{"compound": "[FeCl3(H2O)3]- (solvent: water)", "system": "octahedral, S = 2", "method": "B3LYP-D4/C-PCM with 12 explicit outer waters", "average bond distance r(Fe–Cl) [angstrom]": 2.577, "Fe–water bond distance (avg.) [angstrom]": 2.161, "hydrogen-bond number NHB (donor: solute, acceptor: outer waters)": 6, "total number of HBs accepted from the outer solvating waters": 9}